1. La2Pd6Si in P-3m1: r2SCAN Drude plasma frequency 3.67 eV, rms band velocity at the Fermi level 4.04 ×10⁵ m/s, product of electrical resistivity ρ and carrier mean free path λ 17.2 ×10⁻¹⁶ Ω m², ω_p,min 2.86 eV, max. plasma freq. 4.91 eV, ρλ product along the best axis 10.2 ×10⁻¹⁶ Ω m²
2. Ni2RhS4 in P-1: r2SCAN Drude plasma frequency 1.57 eV, rms band velocity at the Fermi level 2.22 ×10⁵ m/s, product of electrical resistivity ρ and carrier mean free path λ 49.7 ×10⁻¹⁶ Ω m², ω_p,min 1.02 eV, max. plasma freq. 2.12 eV, ρλ product along the best axis 30.1 ×10⁻¹⁶ Ω m²
3. CrNi12Zn3 in P4/mmm: r2SCAN Drude plasma frequency 3.54 eV, rms band velocity at the Fermi level 2.60 ×10⁵ m/s, product of electrical resistivity ρ and carrier mean free path λ 13.2 ×10⁻¹⁶ Ω m², ω_p,min 2.60 eV, max. plasma freq. 3.92 eV, ρλ product along the best axis 11.0 ×10⁻¹⁶ Ω m²
4. Mn2NbGa in Fm-3m: r2SCAN Drude plasma frequency 4.44 eV, rms band velocity at the Fermi level 4.39 ×10⁵ m/s, product of electrical resistivity ρ and carrier mean free path λ 11.2 ×10⁻¹⁶ Ω m², spin polarization of the current 1 %
5. ScPtCu2 in Pmmn: r2SCAN Drude plasma frequency 4.65 eV, rms band velocity at the Fermi level 5.49 ×10⁵ m/s, product of electrical resistivity ρ and carrier mean free path λ 13.3 ×10⁻¹⁶ Ω m², ω_p,min 4.02 eV, max. plasma freq. 5.01 eV, ρλ product along the best axis 11.4 ×10⁻¹⁶ Ω m²
6. tungsten(V) oxide (W2O5) in Cmmm: r2SCAN+U Drude plasma frequency 3.50 eV, rms band velocity at the Fermi level 7.48 ×10⁵ m/s, product of electrical resistivity ρ and carrier mean free path λ 32.0 ×10⁻¹⁶ Ω m², ω_p,min 0.67 eV, max. plasma freq. 5.62 eV, ρλ product along the best axis 13.0 ×10⁻¹⁶ Ω m²
7. NbTe3 in Cmcm: r2SCAN+rVV10 Drude plasma frequency 3.75 eV, rms band velocity at the Fermi level 6.48 ×10⁵ m/s, product of electrical resistivity ρ and carrier mean free path λ 25.6 ×10⁻¹⁶ Ω m², ω_p,min 1.47 eV, max. plasma freq. 5.75 eV, ρλ product along the best axis 12.9 ×10⁻¹⁶ Ω m²
8. SrCa2Au2 in Cmc21: r2SCAN Drude plasma frequency 2.88 eV, rms band velocity at the Fermi level 4.29 ×10⁵ m/s, product of electrical resistivity ρ and carrier mean free path λ 27.6 ×10⁻¹⁶ Ω m², ω_p,min 2.80 eV, max. plasma freq. 3.01 eV, ρλ product along the best axis 24.8 ×10⁻¹⁶ Ω m²
9. titanium monoaluminide (TiAl) in I41/amd: r2SCAN Drude plasma frequency 2.89 eV, rms band velocity at the Fermi level 3.60 ×10⁵ m/s, product of electrical resistivity ρ and carrier mean free path λ 22.6 ×10⁻¹⁶ Ω m², ω_p,min 2.74 eV, max. plasma freq. 3.19 eV, ρλ product along the best axis 18.2 ×10⁻¹⁶ Ω m²
10. SrMgSi2 in Pnma: r2SCAN Drude plasma frequency 2.28 eV, rms band velocity at the Fermi level 3.90 ×10⁵ m/s, product of electrical resistivity ρ and carrier mean free path λ 39.8 ×10⁻¹⁶ Ω m², ω_p,min 1.78 eV, max. plasma freq. 2.89 eV, ρλ product along the best axis 25.6 ×10⁻¹⁶ Ω m²
11. NdPtGe2 in Immm: r2SCAN Drude plasma frequency 3.39 eV, rms band velocity at the Fermi level 5.44 ×10⁵ m/s, product of electrical resistivity ρ and carrier mean free path λ 25.3 ×10⁻¹⁶ Ω m², ω_p,min 2.46 eV, max. plasma freq. 4.01 eV, ρλ product along the best axis 19.1 ×10⁻¹⁶ Ω m²
12. Ni3Rh2 in R-3m: r2SCAN Drude plasma frequency 6.73 eV, rms band velocity at the Fermi level 4.70 ×10⁵ m/s, product of electrical resistivity ρ and carrier mean free path λ 5.94 ×10⁻¹⁶ Ω m², ω_p,min 5.50 eV, max. plasma freq. 7.26 eV, ρλ product along the best axis 5.10 ×10⁻¹⁶ Ω m²
13. Ir2Zn3 in C2/m: r2SCAN Drude plasma frequency 4.40 eV, rms band velocity at the Fermi level 4.95 ×10⁵ m/s, product of electrical resistivity ρ and carrier mean free path λ 13.3 ×10⁻¹⁶ Ω m², ω_p,min 3.73 eV, max. plasma freq. 4.92 eV, ρλ product along the best axis 11.6 ×10⁻¹⁶ Ω m²
14. Zr2Ta3Ru in P63/mmc: r2SCAN Drude plasma frequency 3.11 eV, rms band velocity at the Fermi level 3.82 ×10⁵ m/s, product of electrical resistivity ρ and carrier mean free path λ 20.7 ×10⁻¹⁶ Ω m², ω_p,min 2.65 eV, max. plasma freq. 3.32 eV, ρλ product along the best axis 19.0 ×10⁻¹⁶ Ω m²
15. C20H20F6O4PS8 in P-1: r2SCAN+rVV10 Drude plasma frequency 0.79 eV, rms band velocity at the Fermi level 2.07 ×10⁵ m/s, product of electrical resistivity ρ and carrier mean free path λ 168 ×10⁻¹⁶ Ω m², ω_p,min 0.01 eV, max. plasma freq. 1.26 eV, ρλ product along the best axis 65.0 ×10⁻¹⁶ Ω m²
16. Y2Sc6Zr in P-62m: r2SCAN Drude plasma frequency 2.11 eV, rms band velocity at the Fermi level 1.91 ×10⁵ m/s, product of electrical resistivity ρ and carrier mean free path λ 23.5 ×10⁻¹⁶ Ω m², ω_p,min 1.50 eV, max. plasma freq. 2.97 eV, ρλ product along the best axis 12.9 ×10⁻¹⁶ Ω m²
17. ZrTi5Zn6 in Immm: r2SCAN Drude plasma frequency 1.42 eV, rms band velocity at the Fermi level 2.25 ×10⁵ m/s, product of electrical resistivity ρ and carrier mean free path λ 58.8 ×10⁻¹⁶ Ω m², ω_p,min 1.17 eV, max. plasma freq. 1.62 eV, ρλ product along the best axis 44.7 ×10⁻¹⁶ Ω m²
18. GdNi2As2 in I4/mmm: r2SCAN Drude plasma frequency 3.91 eV, rms band velocity at the Fermi level 5.20 ×10⁵ m/s, product of electrical resistivity ρ and carrier mean free path λ 17.2 ×10⁻¹⁶ Ω m², ω_p,min 3.81 eV, max. plasma freq. 4.11 eV, ρλ product along the best axis 15.2 ×10⁻¹⁶ Ω m²
19. Na3Pt4Ge4 in I-43m: r2SCAN Drude plasma frequency 3.61 eV, rms band velocity at the Fermi level 6.34 ×10⁵ m/s, product of electrical resistivity ρ and carrier mean free path λ 25.2 ×10⁻¹⁶ Ω m²
20. CeSn3 in Pm-3m: r2SCAN Drude plasma frequency 6.38 eV, rms band velocity at the Fermi level 7.62 ×10⁵ m/s, product of electrical resistivity ρ and carrier mean free path λ 10.5 ×10⁻¹⁶ Ω m², spin polarization of the current -28 %
21. LaNi4In in F-43m: r2SCAN Drude plasma frequency 2.16 eV, rms band velocity at the Fermi level 2.32 ×10⁵ m/s, product of electrical resistivity ρ and carrier mean free path λ 25.3 ×10⁻¹⁶ Ω m²
22. Sr2HfRuO6 in Fm-3m: r2SCAN Drude plasma frequency 2.34 eV, rms band velocity at the Fermi level 3.31 ×10⁵ m/s, product of electrical resistivity ρ and carrier mean free path λ 30.7 ×10⁻¹⁶ Ω m², spin polarization of the current -100 %
23. Gd2RuAl3 in P63/mmc: r2SCAN Drude plasma frequency 2.78 eV, rms band velocity at the Fermi level 3.32 ×10⁵ m/s, product of electrical resistivity ρ and carrier mean free path λ 22.9 ×10⁻¹⁶ Ω m², ω_p,min 2.78 eV, max. plasma freq. 2.79 eV, ρλ product along the best axis 22.0 ×10⁻¹⁶ Ω m²
24. Au6AlGe2 in C2/m: r2SCAN Drude plasma frequency 5.65 eV, rms band velocity at the Fermi level 8.24 ×10⁵ m/s, product of electrical resistivity ρ and carrier mean free path λ 13.3 ×10⁻¹⁶ Ω m², ω_p,min 5.33 eV, max. plasma freq. 6.05 eV, ρλ product along the best axis 11.8 ×10⁻¹⁶ Ω m²